At the DFT-r2SCAN level, GaNaH₄ (Cmcm) shows a formation energy of -0.2 eV per atom.
At the DFT-PBE level, Fe₃Si (Pm3̄m) shows a formation energy of -0.3 eV per atom. Measurements on Fe3Si (Fm-3m) find a formation enthalpy of -94.1 kJ/mol (298 K).
According to DFT-r2SCAN, Os2Si3C (I-4m2) has a formation energy of 0.1 eV per atom.
According to DFT-r2SCAN, CsPF₆ (R3̄) has a formation energy of -3.0 eV per atom. Experimentally, CsPF6 (Fm-3m) has a formation enthalpy of -2379 kJ/mol (298 K).
According to DFT-HSE06, AlLiS₂ (R3̄m) has a formation energy of -1.4 eV per atom.
According to DFT-r2SCAN, VCo₂Si (Fm3̄m) has a formation energy of -0.5 eV per atom.
At the r2SCAN+U level, MnBiLaBaO₆ (P2₁) shows a formation energy of -2.5 eV per atom.
At the DFT-r2SCAN level, CoFe₇N (I4̄m2) shows a formation energy of -0.1 eV per atom.
According to r2SCAN+U, FeAlTa2O8 (P2/m) has a formation energy of -2.9 eV per atom.
At the DFT-r2SCAN level, BeIr₂USi (P4/nmm) shows a formation energy of -0.8 eV per atom.
At the DFT-PBE level, IrSbTe (Pca2₁) shows a formation energy of -0.4 eV per atom.
According to DFT-r2SCAN, CaHfF6 (P3) has a formation energy of -4.1 eV per atom.
According to vdW-DF3-opt2, Na3AlAs2 (Ibam) has a formation energy of -0.5 eV per atom.
According to HSE06+D3, cubic CoO (Fm3̄m) has a formation energy of -1.5 eV per atom. Measurements on CoO (Fm-3m) find a formation enthalpy of -239.3 kJ/mol, or -1.24 eV/atom (cubic, 298 K).
At the DFT-r2SCAN level, spinel In₂MgO₄ (Fd3̄m) shows a formation energy of -2.1 eV per atom.
At the r2SCAN+U level, Mn₅O₈ (C2/m) shows a formation energy of -2.0 eV per atom.